[r²SCAN] ScNb2Al4 in I4/mmm, no. 139: C11 = 211 GPa, C12 = 95.8 GPa, C13 = 69.8 GPa, C33 = 221 GPa, C44 = 87.0 GPa, C66 = 121 GPa
[r2SCAN+rVV10] C12H10Br2FeN2O6 in P21/c, no. 14: C46 = 7.5 GPa
[r²SCAN] Sr3UO6 in P21/c, no. 14: C46 = -5.3 GPa
[r²SCAN] Mg2ScTaN4 in P2/m, no. 10: C11 = 384 GPa, C12 = 89.9 GPa, C13 = 80.7 GPa, C22 = 478 GPa, C23 = 76.9 GPa, C33 = 466 GPa
[r²SCAN] Zr5TiIn6 in Immm, no. 71: C11 = 144 GPa, C12 = 74.0 GPa, C13 = 77.2 GPa, C22 = 143 GPa, C23 = 75.4 GPa, C33 = 143 GPa
[r2SCAN+rVV10] (NH4)2PtCl6 in Fm-3m, no. 225: C11 = 34.9 GPa, C12 = 17.4 GPa, C44 = 15.3 GPa
[r²SCAN] Ca3Pt2Ge4 in C2/m: C11 = 101 GPa, C12 = 50.5 GPa, C13 = 38.5 GPa, C22 = 145 GPa, C23 = 58.6 GPa, C33 = 118 GPa
[r²SCAN] SrAgAl in P21/c, no. 14: C11 = 64.3 GPa, C12 = 22.5 GPa, C13 = 37.9 GPa, C22 = 58.0 GPa, C23 = 40.8 GPa, C33 = 63.4 GPa
[r²SCAN] Sc2HfRh3Ge3 in Amm2, no. 38: C11 = 243 GPa, C12 = 123 GPa, C13 = 131 GPa, C22 = 275 GPa, C23 = 105 GPa, C33 = 264 GPa
[r²SCAN] ordered Ba0.125Ca0.875 in Fm-3m, no. 225: C11 = 20.1 GPa, C12 = 13.1 GPa, C44 = 16.4 GPa
[r2SCAN+rVV10] Ge2OF4 in Cc, no. 9 (remark: elastically unstable): C46 = 0.0 GPa
[r²SCAN] LaMg2SnSi in I4mm, no. 107: C11 = 107 GPa, C12 = 33.9 GPa, C13 = 41.6 GPa, C33 = 94.1 GPa, C44 = 27.1 GPa, C66 = 44.0 GPa
[r2SCAN+rVV10] SbCl2F5 in P-1, no. 2: C11 = 133 GPa, C12 = 3.4 GPa, C13 = 5.1 GPa, C22 = 24.3 GPa, C23 = 7.3 GPa, C33 = 18.3 GPa
[r²SCAN] Na2Cr2O7 in P-1, no. 2: C44 = 10.0 GPa, C55 = 15.4 GPa, C66 = 11.8 GPa, C14 = 1.0 GPa, C15 = -9.3 GPa, C16 = -6.8 GPa
[r²SCAN] BiAl(BO3)2 in C2, no. 5: C11 = 137 GPa, C12 = 34.0 GPa, C13 = 54.0 GPa, C22 = 23.9 GPa, C23 = -0.7 GPa, C33 = 89.8 GPa
[r2SCAN+rVV10] RbK2Ag3Bi2 in R-3m: C11 = 38.8 GPa, C12 = 14.8 GPa, C13 = 13.6 GPa, C33 = 37.5 GPa, C44 = 14.4 GPa, C14 = -4.9 GPa
[r²SCAN] Sr3Zn4 in Immm: C11 = 50.5 GPa, C12 = 23.5 GPa, C13 = 27.8 GPa, C22 = 34.6 GPa, C23 = 23.4 GPa, C33 = 34.6 GPa
[r²SCAN] LuPdSn in P-62m, no. 189: C11 = 167 GPa, C12 = 61.8 GPa, C13 = 105 GPa, C33 = 102 GPa, C44 = 64.9 GPa
[r2SCAN+rVV10] Ba2Y3Se6 in C2/m, no. 12: C44 = 36.0 GPa, C55 = 36.2 GPa, C66 = 29.8 GPa, C15 = -15.2 GPa, C25 = 14.5 GPa, C35 = -0.2 GPa
[r2SCAN+U] Sc2AlVO6 in R3, no. 146: C11 = 351 GPa, C12 = 191 GPa, C13 = 122 GPa, C33 = 276 GPa, C44 = 17.3 GPa, C14 = 21.4 GPa
[r2SCAN+rVV10] CCl4 in P21/c: C46 = -1.1 GPa
[r2SCAN+rVV10] NaCaBr3 in R-3, no. 148: C15 = -0.1 GPa
[r²SCAN] CaCo2Ga in R-3m: C11 = 213 GPa, C12 = 84.8 GPa, C13 = 9.4 GPa, C33 = 123 GPa, C44 = 10.8 GPa, C14 = -1.3 GPa
[r2SCAN+rVV10] Ga2AlAsSe3 in Cm, no. 8: C11 = 96.9 GPa, C12 = 12.9 GPa, C13 = 21.6 GPa, C22 = 112 GPa, C23 = 28.8 GPa, C33 = 89.7 GPa
[r²SCAN] Zr2Ti3Ni2 in C2/m, no. 12: C46 = -6.8 GPa
[r²SCAN] RhRuO4 in P21/c, no. 14: C46 = -45.7 GPa
[r²SCAN] Zr2TaIr3 in Immm, no. 71: C11 = 285 GPa, C12 = 205 GPa, C13 = 157 GPa, C22 = 329 GPa, C23 = 167 GPa, C33 = 337 GPa
[r2SCAN+U] BaFe2(SeO3)4 in P2/c, no. 13: C44 = 25.8 GPa, C55 = 17.9 GPa, C66 = 24.3 GPa, C15 = 4.1 GPa, C25 = 0.0 GPa, C35 = 3.0 GPa
[r2SCAN+rVV10] C2H12Cl2N8O10Sr in P-1, no. 2: C45 = -2.1 GPa, C46 = -0.9 GPa, C56 = 1.0 GPa
[r2SCAN+rVV10] Y(HSeO3)(SeO3)·2H2O in P212121, no. 19: C44 = 15.2 GPa, C55 = 11.0 GPa, C66 = 21.7 GPa
[r²SCAN] V2CoIrGe2 in Pm, no. 6: C11 = 313 GPa, C12 = 143 GPa, C13 = 136 GPa, C22 = 304 GPa, C23 = 134 GPa, C33 = 327 GPa
[r²SCAN] Zr2Se in P63/mmc, no. 194: C11 = 154 GPa, C12 = 79.9 GPa, C13 = 79.9 GPa, C33 = 240 GPa, C44 = 79.5 GPa